Simulation summary

Within HSE12, the (0001) facet of CdO (cadmium(II) oxide) (space group P6_3/mmc, #194) (thickness t = 11.8 Å) (remark: doubtful: this k-mesh is coarse for a metal) is found to have a VBM depth below vacuum of 6.1 eV. The (100) surface of K2CdGeSe4 (space group I-42m) (4.0 Å film) was studied in r2SCAN, where its VBM depth below vacuum equals 5.7 eV. A (110)-oriented film of Cd2ZnSe3 (~8 Å thick ({21-30} of the parent hexagonal lattice), outermost Se replaced by Te) was studied in PBEsol, where its VBM depth below vacuum equals 5.7 eV. Within r²SCAN+rVV10, a two-dimensional structure of WMoSSe3 (space group P2/m, #10) (2 monolayers) is found to have a VBM depth below vacuum of 5.6 eV. Within r2SCAN, the (010) facet of In2AlAs3 (space group Imm2, #44) (thickness t = 6.3 Å) is found to have a VBM depth below vacuum of 5.2 eV. Within r2SCAN, the (001) surface of BaCaPb (space group P4/nmm) (8.4 Å film) is found to have a VBM depth below vacuum of 2.1 eV. Within LDA+U, a sheet of PuI3 (space group Cmcm) (1 layer) is found to have a VBM depth below vacuum of 6.2 eV. Within optB88-vdW, a (11-20) film of MgZn3Te4 (about 11 Å thick) is found to have a VBM depth below vacuum of 5.5 eV. The (100) facet of Ga5As3Sb2 (space group I-4m2, #119) (thickness t = 6.2 Å) was studied in PBEsol, where its VBM depth below vacuum equals 4.7 eV. A two-dimensional structure of MgSn3O4 (space group C2/m, #12) (number of layers: 1) was studied in HSE06+D3, where its VBM depth below vacuum equals 5.6 eV. Within r2SCAN, the (100) facet of Ti2VO6 (space group Pnnm, #58) (thickness t = 9.3 Å) is found to have a VBM depth below vacuum of 5.2 eV. Within optB86b-vdW, a two-dimensional structure of ZrSSe (space group P2/m, #10) (4 monolayers) is found to have a VBM depth below vacuum of 6.0 eV.